Calculated properties

aluminum nitride, uniaxial strain ∥ [1-100]: +2.4%, transverse dimensions constant by r²SCAN -> theoretical E_gap 4.7 eV; vs experimental value: unstrained AlN (adamantine, P63mc): band gap = 6.2 eV (300 K)
AlB2N2P (space group I-4m2), +2.4% biaxial strain in the (001) plane by WC -> effective mass of electrons 0.35 m₀